DFT results

## La2MnPt6B (R-3m)
DFT-r2SCAN results
electrons per atom (filled shells, La 5d): 2.1
band centre from the Fermi level (filled shells, La 5d): -3.18 eV
electrons per atom (filled shells, La 4f): 0.2
band centre from the Fermi level (filled shells, La 4f): -2.57 eV
electrons per atom (filled shells, Mn 3d): 5.4
band centre from the Fermi level (filled shells, Mn 3d): -3.15 eV